Calculated properties

compound, space group, case, method, Mn²⁺ luminescence energy from r2SCAN+U [eV]
MgP4O6Cl10, "P-1, no. 2", -, "r2SCAN+U, scaled to measurement", 1.99
melilite-type Ba2MgGe2O7, -, -, "r2SCAN+U, scaled to measurement", 2.34
scheelite-type SrMoO4, I41/a, -, "r2SCAN+U, scaled to measurement", 2.20
BaZn2(AsO4)2, P21/c, ion: Mn2+, "r2SCAN+U, scaled to measurement", 1.787